Calculated properties

| formula | case | method | remark | S 2p3/2 binding energy (referenced to the Fermi level, calibrated to one measured line) [eV] |
|---|---|---|---|---|
| pristine Ir(111) | S atom (bonded to 4 F, and to Ir of the surface) of intact adsorbed SF4, 0.98 nm⁻² coverage | RPBE ΔSCF on r2SCAN+rVV10 geometries | its lab check passed, but had no case like this; at best metastable, as a reacted form is lower | 168.14 |